formula, theory, O-H separation at the saddle point for the dissociating bond [angstrom], H-I separation at the saddle point for the nascent bond [angstrom], "abs(ν_imag) at the TS, rigid slab [cm^-1]", net QTAIM charge on the adsorbate in the transition state [e], E_ZPE(TS) − E_ZPE(IS) [eV]
the reaction CH3OH* + I* → CH3O* + HI* on Mo(321), rev-vdW-DF2, 1.72, 1.74, 308, -0.61, -0.16